Na2Se2Sr (P-3m1); r²SCAN (remark: without LO-TO splitting); highest optical phonon frequency at Γ 194 cm-1
Hg3SeTe5Zn3 (P3m1); PET-MAD-S 1.6 (machine-learned potential) (remark: without LO-TO splitting); highest optical phonon frequency at Γ 215 cm-1
BaP2Ti (P4/nmm); PET-OMat-S (machine-learned potential) (remark: without LO-TO splitting); highest optical phonon frequency at Γ 434 cm-1
α-MnO4S, -3.6% biaxial strain in the (001) plane; GGA-PBEsol (remark: without LO-TO splitting); highest optical phonon frequency at Γ 1216 cm-1
Zr6MnSn2 (P-62m); PET-OMat-S (machine-learned potential) (remark: without LO-TO splitting); highest optical phonon frequency at Γ 214 cm-1
GeTe3Tl (P21/m); PET-OMat-S (machine-learned potential) (remark: without LO-TO splitting); highest optical phonon frequency at Γ 124 cm-1
AlMgPt2 (P4/mmm); PET-OMAD-S (machine-learned potential) (remark: without LO-TO splitting); highest optical phonon frequency at Γ 342 cm-1
IO6PbSc (P312); MACE-MPA-0 (machine-learned potential) (remark: without LO-TO splitting); highest optical phonon frequency at Γ 663 cm-1
GeNaP (P63mc); PET-MAD-S 1.6 (machine-learned potential) (remark: without LO-TO splitting); highest optical phonon frequency at Γ 366 cm-1
Ac2NaOsSe6 (Fm-3m); GGA-PBEsol (remark: without LO-TO splitting); highest optical phonon frequency at Γ 327 cm-1
AlAs4Ga4P (R3m); PET-MAD-S 1.6 (machine-learned potential) (remark: without LO-TO splitting); highest optical phonon frequency at Γ 380 cm-1
CaZrSO6 (P312); BEEF-vdW (remark: without LO-TO splitting); highest optical phonon frequency at Γ 713 cm-1
InPo2Y (R-3m); PET-MAD-S 1.6 (machine-learned potential) (remark: without LO-TO splitting); highest optical phonon frequency at Γ 159 cm-1
BrIKRb (P4/mmm); GGA-PBEsol (remark: without LO-TO splitting); highest optical phonon frequency at Γ 113 cm-1
MoAl4 (I4/m); PET-MAD-S 1.6 (machine-learned potential) (remark: without LO-TO splitting); highest optical phonon frequency at Γ 388 cm-1
LaOsSbO6 (P312); CHGNet 0.3.0 (machine-learned potential) (remark: without LO-TO splitting); highest optical phonon frequency at Γ 527 cm-1